Task: estimate the DFT (r2SCAN) result for a sheet of Sn3S4Se2 (+1.5% biaxial strain in its plane).
Answer: reciprocal of the direction-averaged inverse hole effective mass 0.441 mₑ, strain energy 4.900 meV atom⁻¹ and mean in-plane 2D stress (positive = tensile) 1.308 N/m

Q: What does SG4 give for wolframite-type GaTaO4 (biaxially strained by +2% in the (001) plane) (remark: doubtful)?
A: The reciprocal of the direction-averaged inverse hole effective mass is 1.599 mₑ.

Q: What does r²SCAN+D3(BJ) give for C7H8S (No. 4)?
A: The reciprocal of the direction-averaged inverse hole effective mass is 5.152 mₑ.

Task: estimate the DFT (LDA) result for K4CdAs2 (No. 166).
Answer: reciprocal of the direction-averaged inverse hole effective mass 1.883 mₑ

Q: What does DFT (LDA) give for C5H16N2O10P2 (P-1) (at 2 GPa) (remark: doubtful)?
A: The reciprocal of the direction-averaged inverse hole effective mass is 6.245 mₑ.

Task: estimate the DFT-PBEsol result for Cu2MnHfS4 (I-42m) (-1% biaxial strain in the (010) plane).
Answer: reciprocal of the direction-averaged inverse hole effective mass 1.070 mₑ, maximum site-projected spin moment 3.921 μ_B, strain energy 1.207 meV atom⁻¹ and average in-plane stress (σxx + σyy)/2 (tensile > 0) -0.996 GPa

Task: estimate the DFT (r2SCAN) result for Li2BaPH (Cmcm).
Answer: reciprocal of the direction-averaged inverse hole effective mass 0.436 mₑ

Q: What does hybrid DFT (HSE06) give for MnC18N5H16O4 (No. 2) (+4.5% [001] uniaxial strain) (remark: doubtful)?
A: The reciprocal of the direction-averaged inverse hole effective mass is 1.873 mₑ.

Q: What does DFT (LDA) give for La3CuPbS7 (No. 173)?
A: The reciprocal of the direction-averaged inverse hole effective mass is 1.083 mₑ.

Task: estimate the LAK result for PtN2 (No. 205).
Answer: reciprocal of the direction-averaged inverse hole effective mass 0.279 mₑ

Task: estimate the DFT-PBEsol result for Cs2MgSnS4 (No. 121).
Answer: reciprocal of the direction-averaged inverse hole effective mass 0.758 mₑ, modulus of rigidity (Hill average) 12.57 GPa, VRH-averaged elastic modulus E 32.09 GPa, elastic stiffness constant C11 43.02 GPa and elastic stiffness constant C12 9.22 GPa

Task: estimate the hybrid DFT (HSE06) result for Cd2TaN3 (No. 12) (+2.4% [100] uniaxial strain) (remark: doubtful).
Answer: reciprocal of the direction-averaged inverse hole effective mass 0.660 mₑ

Task: estimate the r²SCAN+rVV10+SOC result for PbAt2 (No. 166).
Answer: reciprocal of the direction-averaged inverse hole effective mass 0.177 mₑ

Q: What does DFT-PBEsol give for Ga2Se3 (No. 169) (biaxially strained by -0.5% in the (10-10) plane)?
A: The reciprocal of the direction-averaged inverse hole effective mass is 0.383 mₑ, the strain energy is 0.426 meV atom⁻¹ and the average in-plane stress (σxx + σyy)/2 (tensile > 0) is -0.403 GPa.

Task: estimate the hybrid DFT (HSE06) result for Sr2AgAuO4 (No. 12) (remark: doubtful: two programs disagree under PBEsol).
Answer: reciprocal of the direction-averaged inverse hole effective mass 0.839 mₑ

Q: What does rVV10 give for C10H6Cl2N2S2 (No. 2) (at 1 gigapascals) (remark: doubtful)?
A: The reciprocal of the direction-averaged inverse hole effective mass is 5.008 mₑ.

Task: estimate the r²SCAN+D4 result for Sb4TeSe3Cl4 (No. 156) (with the lattice vectors of Sb4TeSe3Br4).
Answer: reciprocal of the direction-averaged inverse hole effective mass 1.125 mₑ

Task: estimate the hybrid DFT (HSE06) result for TiGeO4 (No. 82) (biaxially strained by -0.75% in the (001) plane) (remark: doubtful).
Answer: reciprocal of the direction-averaged inverse hole effective mass 3.029 mₑ

Task: estimate the DFT (r2SCAN) result for SrHgF4 (No. 63) (remark: doubtful).
Answer: reciprocal of the direction-averaged inverse hole effective mass 1.659 mₑ

Task: estimate the mTASK result for C6H14N8NiO2 (No. 14) (at 4 gigapascals) (remark: doubtful).
Answer: reciprocal of the direction-averaged inverse hole effective mass 3.970 mₑ

Q: What does DFT (r2SCAN) give for CsBiTe2 (R3m) (remark: doubtful)?
A: The reciprocal of the direction-averaged inverse hole effective mass is 1.860 mₑ.

Task: estimate the DFT (r2SCAN) result for In3Al3As4P2 (No. 8).
Answer: reciprocal of the direction-averaged inverse hole effective mass 0.251 mₑ

Task: estimate the r²SCAN+D3(BJ) result for AsOF (No. 9) (biaxially strained by +2% in the (100) plane).
Answer: reciprocal of the direction-averaged inverse hole effective mass 1.766 mₑ, strain energy 1.848 meV atom⁻¹ and average in-plane stress (σxx + σyy)/2 (tensile > 0) 0.860 GPa

Task: estimate the TASK result for KBiHfTiO6 (F-43m) (remark: doubtful).
Answer: reciprocal of the direction-averaged inverse hole effective mass 1.532 mₑ